Simulation summary

HSE06 with spin-orbit coupling gives Bi1 Cs3 Pb3 Sb2 (space group P3m1, No. 156) a ΔEg (smallest vertical gap minus band gap, HSE06 with SOC) of 0.00 eV and a SOC-induced band gap narrowing (HSE06) of 0.52 eV.
HSE06 with spin-orbit coupling gives K2 O3 Po1 (space group P6_3, No. 173) a ΔEg (smallest vertical gap minus band gap, HSE06 with SOC) of 0.22 eV and a SOC-induced band gap narrowing (HSE06) of 0.42 eV.
HSE06 with spin-orbit coupling predicts that Cu1 K1 Se1 (space group P6_3/mmc, No. 194) has a ΔEg (smallest vertical gap minus band gap, HSE06 with SOC) of 0.00 eV and a SOC-induced band gap narrowing (HSE06) of 0.04 eV.
HSE06 with spin-orbit coupling predicts that TlPt2S3 (space group P-3m1) has a ΔEg (smallest vertical gap minus band gap, HSE06 with SOC) of 0.16 eV and a SOC-induced band gap narrowing (HSE06) of 0.08 eV.
HSE06 with spin-orbit coupling predicts that Bi2 Pb1 Se4 (space group R-3m, No. 166) has a ΔEg (smallest vertical gap minus band gap, HSE06 with SOC) of 0.00 eV and a SOC-induced band gap narrowing (HSE06) of 0.69 eV.
HSE06 with spin-orbit coupling predicts that As2 K2 Ni1 (space group Cmcm, No. 63) has a ΔEg (smallest vertical gap minus band gap, HSE06 with SOC) of 0.00 eV and a SOC-induced band gap narrowing (HSE06) of 0.00 eV.
HSE06 with spin-orbit coupling predicts that As2 Cs1 Pt1 Rb1 (space group Cmcm, No. 63) has a ΔEg (smallest vertical gap minus band gap, HSE06 with SOC) of 0.12 eV and a SOC-induced band gap narrowing (HSE06) of 0.02 eV.
HSE06 with spin-orbit coupling gives As1 Ga1 Te1 Zn1 (space group R3m, No. 160) a ΔEg (smallest vertical gap minus band gap, HSE06 with SOC) of 0.00 eV and a SOC-induced band gap narrowing (HSE06) of 0.26 eV.
HSE06 with spin-orbit coupling gives Na2 Si1 Te4 Zn1 (space group I-42m, No. 121) a ΔEg (smallest vertical gap minus band gap, HSE06 with SOC) of 0.13 eV and a SOC-induced band gap narrowing (HSE06) of 0.10 eV.
HSE06 with spin-orbit coupling gives Os1 Sb1 Te1 (space group P2_1/c, No. 14) a ΔEg (smallest vertical gap minus band gap, HSE06 with SOC) of 0.26 eV and a SOC-induced band gap narrowing (HSE06) of 0.10 eV.
HSE06 with spin-orbit coupling predicts that B6 Ba3 O16 Si2 (space group P-1, No. 2) has a ΔEg (smallest vertical gap minus band gap, HSE06 with SOC) of 0.10 eV and a SOC-induced band gap narrowing (HSE06) of 0.00 eV.
HSE06 with spin-orbit coupling gives Au3 Sb4 Y3 (space group I-43d, No. 220) a ΔEg (smallest vertical gap minus band gap, HSE06 with SOC) of 0.12 eV and a SOC-induced band gap narrowing (HSE06) of 0.11 eV.